SrAgIn6 (P4/mmm) was studied in r2SCAN (remark: metallic, and in good metals electrons carry most of the heat), where its bulk over shear modulus equals 3.39, its longitudinal sound speed equals 3.07 km/s, its transverse sound speed equals 1.41 km/s, its mean sound speed equals 1.59 km/s, its Debye temperature equals 158 K and its minimum lattice thermal conductivity equals 0.36 W/(m K).

Li7Nb12O24 (P-1) was studied in HSE06, where its calculated gap of one spin equals 0.71 eV.

Within r2SCAN, Rb2IrF6 (P-3m1, no. 164) is found to have a field gradient Vzz (Rb) of 0.36 ×10²¹ V/m², a field gradient's asymmetry (Rb) of 0.00, a quadrupole coupling size (Rb) of 1.15 MHz, a highest NQR line (Rb) of 0.575 MHz, a field gradient Vzz (F) of 16.6 ×10²¹ V/m² and a field gradient's asymmetry (F) of 0.20.

Within r2SCAN, CaLa2Ag6 (P6/mmm, no. 191) is found to have an interband ε2 (0.5 eV) of 73, an interband ε2 (0.75 eV) of 48, an interband ε2 (1 eV) of 35, an interband ε2 (1.25 eV) of 28, an interband ε2 (1.5 eV) of 18 and an interband ε2 (2 eV) of 9.3.

HfTa4Mn5 (P4/mmm) was studied in r2SCAN, where its formation energy equals -0.1 eV/atom.

Ca2Cu2HfS5 (C2/m, no. 12) was studied in r2SCAN, where its electron effective mass equals 0.49 m_e.

Within HSE06, K2CdGeBr6 (R3, no. 146) is found to have a calculated least direct gap of 3.10 eV and a calculated band gap with spin-orbit coupling of 2.44 eV.

MgZrGa (I4/mmm, no. 139) was studied in r2SCAN, where its reflectance (450 nm) equals 49 %, its reflectance (550 nm) equals 49 %, its reflectance (633 nm) equals 48 % and its reflectance (650 nm) equals 49 %.

CrFeP (Pnma, no. 62) was studied in r2SCAN, where its log moment slope with log volume equals 1.73 and its hydrostatic bulk modulus equals 182 GPa.

Within r2SCAN+rVV10, Ag2Al2Te3Se (C2, no. 5) is found to have a mean Bader basin volume (Ag) of 24.5 Å³, a mean Bader basin volume (Al) of 7.9 Å³, a mean Bader basin volume (Te) of 43.1 Å³ and a mean Bader basin volume (Se) of 35.4 Å³.

Co(H3PO4)2(H2PO4)2 (P-1, no. 2) was studied in r2SCAN+U+rVV10, where its elastic constant (C11) equals 67.8 GPa, its elastic constant (C12) equals 34.5 GPa, its elastic constant (C13) equals 19.6 GPa, its elastic constant (C22) equals 83.1 GPa, its elastic constant (C23) equals 17.4 GPa and its elastic constant (C33) equals 46.0 GPa.

Within r2SCAN, AgRhO2 (P63/mmc) is found to have a hole mass (in the ab plane) of 2.9 m_e and a hole mass (along c) of 2.2 m_e.

Tl3UNp3S8 (R-3m, no. 166) was studied in HSE06, where its calculated least direct gap equals 1.42 eV.

Na3PmAc2Te6 (C2/m, no. 12) was studied in r2SCAN+rVV10 (remark: 4f levels left out), where its energy above hull equals 7 meV/atom, its density equals 5.66 g/cm³ and its formation energy with spin-orbit coupling equals -1.601 eV/atom.

Mg14ZrBi (P-6m2) was studied in r2SCAN, where its plasma frequency equals 3.49 eV, its rms Fermi velocity equals 4.79 ×10⁵ m/s, its resistivity times mean free path equals 21.7 ×10⁻¹⁶ Ω m², its lowest plasma frequency equals 2.78 eV, its highest plasma frequency equals 3.80 eV and its resistivity times mean free path along best axis equals 18.9 ×10⁻¹⁶ Ω m².

YHf2P3 (Immm, no. 71) was studied in r2SCAN, where its interband ε2 (3 eV) equals 9.6 and its interband ε2 (5 eV) equals 9.5.

ScAg4Sn (P6/mmm, no. 191) was studied in r2SCAN, where its states at Fermi level with spin-orbit coupling equals 0.33 per eV per atom.

Within r2SCAN+rVV10, C11H8Cl2N2OS (P-1) is found to have an electrons per atom (filled shells, N 2p) of 3.6, a band centre from the valence band top (filled shells, N 2p) of -5.04 eV, an electrons per atom (filled shells, S 3p) of 3.7, a band centre from the valence band top (filled shells, S 3p) of -3.40 eV, an electrons per atom (filled shells, Cl 3p) of 5.1 and a band centre from the valence band top (filled shells, Cl 3p) of -3.23 eV.

Within r2SCAN+rVV10, NaAgPo (P4/nmm, no. 129) is found to have a volume of 27 Å³/atom.

ZrCuAu2 (Pmmn) was studied in r2SCAN, where its field gradient Vzz (Zr) equals 2.18 ×10²¹ V/m², its field gradient's asymmetry (Zr) equals 0.07, its quadrupole coupling size (Zr) equals 9.27 MHz, its highest NQR line (Zr) equals 2.78 MHz, its field gradient Vzz (Cu) equals 1.60 ×10²¹ V/m² and its field gradient's asymmetry (Cu) equals 0.97.

Within r2SCAN, Mg14ZrCu (Amm2) is found to have a states at the Fermi level per eV per atom of its element (Zr 4d) of 1.87 and a states at the Fermi level per eV per atom of its element (Cu 3d) of 0.11.

Within r2SCAN+SOC, Mg2B24C (P-4n2, no. 118) is found to have a valence spin splitting of 0.00 meV and a conduction spin splitting of 0.00 meV.

K2BaCdAs2 (Pmc21, no. 26) was studied in r2SCAN+rVV10, where its electron density of states mass equals 0.14 m_e, its effective density of conduction states at 300 K equals 1.3e+18 per cm³, its distance to the next conduction band equals 1.12 eV, its hole mass equals 1.0 m_e, its hole density of states mass equals 1.6 m_e and its effective density of valence states at 300 K equals 5e+19 per cm³.

Within r2SCAN+rVV10, PbZnO2 (Pmn21) is found to have a calculated band gap of 2.7 eV.

YGe2 (Cm, no. 8) was studied in r2SCAN, where its shear modulus equals 44.4 GPa, its Young's modulus equals 111 GPa, its Poisson ratio equals 0.25, its density equals 5.96 g/cm³, its hydrostatic bulk modulus equals 72.7 GPa and its universal anisotropy index equals 0.72.

C4H9Br2NO2Pb2 (P-1, no. 2) was studied in r2SCAN+rVV10, where its bulk modulus equals 17 GPa.

Within HSE06, TlPuHF6 (P1) is found to have a calculated band gap of 3.1 eV.

VSbO4 (Pnna) was studied in r2SCAN (remark: elastically unstable), where its elastic constant (C11) equals 156 GPa, its elastic constant (C12) equals 41.6 GPa, its elastic constant (C13) equals 32.6 GPa, its elastic constant (C22) equals 197 GPa, its elastic constant (C23) equals 58.0 GPa and its elastic constant (C33) equals 124 GPa.

NbCuGa2 (P4/mmm) was studied in r2SCAN, where its quadrupole coupling size (Cu) equals 21.7 MHz, its highest NQR line (Cu) equals 10.8 MHz, its field gradient Vzz (Ga) equals 9.06 ×10²¹ V/m², its field gradient's asymmetry (Ga) equals 0.51, its quadrupole coupling size (Ga) equals 37.4 MHz and its highest NQR line (Ga) equals 19.5 MHz.

AgBiCr2O8 (I-4, no. 82) was studied in r2SCAN, where its energy above hull equals 0.0 meV/atom, its cohesive energy equals 4.44 eV/atom, its density equals 6.10 g/cm³ and its formation energy with spin-orbit coupling equals -1.489 eV/atom.

Within r2SCAN, Y2Co3Ru (R-3m, no. 166) is found to have a reflectance (450 nm) of 57 %, a reflectance (550 nm) of 58 %, a reflectance (633 nm) of 56 % and a reflectance (650 nm) of 58 %.

Within r2SCAN+U+rVV10, CoMoTeO6 (P21212) is found to have a bulk over shear modulus of 2.00, a longitudinal sound speed of 4.67 km/s, a transverse sound speed of 2.56 km/s, a mean sound speed of 2.85 km/s, a Debye temperature of 363 K and a minimum lattice thermal conductivity of 0.99 W/(m K).